Simulation summary

antiperovskite MgCCo3 (space group Pm-3m) was studied in DFT (PBEsol), where its electronic density of states near the Fermi level (within about 0.2 eV) equals 0.694 states/eV per atom, its spin polarization near E_F equals -52.26 %, its largest local spin magnetic moment μ_spin equals 0.371 μB, its ħω_p (directional average) equals 2.853 eV and its ρ_0λ averaged over transport directions equals 15.64 10⁻¹⁶ Ω m².
2H-WSe2 (space group P63/mmc) (-4.5% uniaxial strain along [0001]) was studied in PBE+D3(BJ), where its avg. transverse strain ε_T equals 0.378 %.
Within LDA (VWN), Sn2CS2 (space group I4/mmm) is found to have an electronic density of states near the Fermi level (within about 0.2 eV) of 0.280 states/eV per atom.
Within DFT (PBE), AlSc5N6 (space group C2/m) (-2% biaxial strain in the (001) plane) is found to have a V/N of 10.7 Å^3/atom.